Q: What does HSE06+D3 give for AsOF in Pna21?
A: The lattice parameter c is 4.451 Å.

Q: What does r2SCAN+D3(BJ) give for a substitutional bromine impurity at the sulfur site (Br_S) in Sb2SSe2 in R3m (site fraction 1/7) (remark: doubtful)?
A: The lattice parameter c is 28.93 Å, the average bond length at the dopant site (3 nearest neighbors) is 3.133 Å and the ΔV_atom/V_atom is 5.009 %.